* amorphous InGaZnO_x (In/Ga/Zn molar ratio 2/3/1), O atom (bonded to 1 In and 2 Ga; 3.27 Å from the defect) at an O vacancy (charge 0; the missing O was bonded to 1 In and 2 Ga; nearest metals Ga at 1.5 Å, In at 1.9 Å, Ga at 2.4 Å, Ga at 3.3 Å and Ga at 3.7 Å): r2SCAN meta-GGA (remark: such values missed their lab check; a learned potential made the glass) ¹⁷O quadrupole coupling C_Q (eQV_zz/h) 2.35 MHz, asymmetry parameter of the nuclear quadrupole interaction 0.27
* GaF3(01-12) at its fivefold site, reaction Ga* + 3 F* + 2 H2(g) → Ga vacancy + GaH2F(g) + 2 HF(g) at a top Ga atom (originally bonded to 5 F), 2.01 nm² cell: r2SCAN+rVV10 (remark: this method missed its lab check on which materials etch) overall reaction energy, normalised to the number of atoms removed 5.81 eV
* dissociation of adsorbed BH2OC(CF3)(CHC(CF3)(O)) into adsorbed BHOC(CF3)(CHC(CF3)(O)) and an adsorbed H atom on the (211) surface of Rh: optB88-vdW//rev-vdW-DF2 (remark: the same calculation in rev-vdW-DF2 missed its lab check; a lower, chelated state may have been missed) energy barrier for the surface reaction from the adsorbed initial state 0.23 eV
* bare GaN(10-10), surface Ga atom (bonded to 3 N, and to N of the adsorbate; level with the adsorbate-free surface's top heavy atom; Ga-N 1.92 to 1.96 Å, Ga-adsorbate N 1.96 Å) beside intact adsorbed Sn(NMe2)4, coverage 1.01 per nm²: HSE06 ΔSCF on r2SCAN+rVV10 geometries (remark: its lab check passed, but had no case like this) Ga 2p3/2 relative binding energy (substrate line set to zero) 0.45 eV